First-principles data

α-cristobalite SiO2 (101) with silanol number αOH = 4.9 nm⁻² (single silanols), C atom (in C7H10HfN; bonded to H, 2 C and Hf; one of 5 alike) of the adsorbed product of the step O-Hf(C5H5)(NMe2)2* → O-Hf(C5H5)(NMeCH2)* + HNMe2 (earlier: HfCp(NMe2)3 binds at O-H and loses NMe2 as HNMe2), at a coverage of 0.61/nm² by r2SCAN ΔSCF on r2SCAN+rVV10 geometries (remark: not checked against measurements; the product may have lower forms) => C 1s chemical shift ΔEb against C with H, 2 C and Hf neighbours in HfCp(NMe2)3 vapour -0.07 eV
bare monoclinic HfO2(001), C atom (in C3H9Si; bonded to 3 H and Si; one of 3 alike) of reacted SiMe3(NHSiMe3) (split into C3H10NSi (on Hf) and C3H9Si (on O)), coverage 0.95 per nm² by r2SCAN ΔSCF on r2SCAN+rVV10 geometries (remark: not checked against measurements; the surface is metastable, as it has a lower form; other products may be lower) => core-level C 1s binding-energy shift (relative to C bonded to 3 H and Si in gaseous SiMe3(NHSiMe3)) -0.06 eV, initial-state part of the C 1s shift (relative to C bonded to 3 H and Si in gaseous SiMe3(NHSiMe3)) 0.94 eV, final-state (screening) part of the C 1s shift (relative to C bonded to 3 H and Si in gaseous SiMe3(NHSiMe3)) -1.00 eV
amorphous Al2O3 with 7.2 OH per nm², C atom (bonded to 2 H, O and C; one of 4 alike) of intact adsorbed Hf(OEt)4, coverage 0.45 per nm² by PBEsol ΔSCF on r2SCAN+rVV10 geometries (remark: not checked against measurements; one small patch, and a learned potential made the glass; the surface is metastable, as it has a lower form; a bond of the surface opens) => core-level C 1s binding-energy shift (relative to C bonded to 2 H, O and C in gaseous Hf(OEt)4) -1.01 eV
m-zirconia, complex of C replacing O and Ti replacing Zr, charge -2, on the O site with 4 Zr at 2.15 to 2.27 Å, atom: C with 1 Ti at 1.90 Å and 3 Zr at 2.17 to 2.22 Å, part of the defect by r2SCAN ΔSCF (remark: such values missed their lab check; less sure, as charge may have moved towards the hole) => C 1s XPS chemical shift vs. interstitial C (q = +4) -11.56 eV, core-hole screening contribution to the C 1s binding-energy shift with respect to the carbon interstitial with charge +4 -1.62 eV
hydroxyl-covered wurtzite-type ZnO(0001) bearing 5.6 bridge-bonded OH groups per square nanometer, C atom (in C3H7O; bonded to 3 H and C; one of 2 alike) of reacted iPrOH (split into C3H7O (on Zn) and H (on O)), at a coverage of 0.92/nm² by HSE06 ΔSCF on r2SCAN+rVV10 geometries (remark: not checked against measurements; the slab has an unscreened polarization field; other products may be lower) => carbon 1s binding-energy shift relative to gas-phase (CH3)2CHOH C bonded to 3 H and C, averaged over 2 such atoms -2.46 eV